Computed values

In on Ga's site next to Mn on Ga's site in wurtzite GaN [P63mc] (charge -1, spin 5/2, about Cs symmetry, nucleus: Ga with 4 N at 1.90 to 1.96 Å, 3.18 Å from the atom with the most spin, mean of 2 alike) was studied in hybrid DFT (HSE06) (remark: the isotropic part lacks core polarization), where its isotropic ⁶⁹Ga hyperfine coupling a equals 8.28 MHz and its axial ⁶⁹Ga hyperfine coupling b (A∥ = a + 2b) equals 0.54 MHz.

Within r2SCAN on HSE06 geometries, magnesium replacing gallium paired with sulfur replacing oxygen in monoclinic Ga2O3 (charge 0, spin 1/2, on the O site with 3 Ga at a mean 1.91 Å and the Ga site with 6 O at a mean 2.00 Å, about C1 symmetry, nucleus: Ga with 6 O at 1.92 to 2.07 Å, 3.19 Å from the atom with the most spin) (remark: this charge is never the stable one; the isotropic part lacks core polarization; in a test radical the isotropic part was over 25% off the all-electron value) is found to have an isotropic ⁶⁹Ga hyperfine coupling a of -23.8 MHz and an axial ⁶⁹Ga hyperfine coupling b (A∥ = a + 2b) of -0.51 MHz.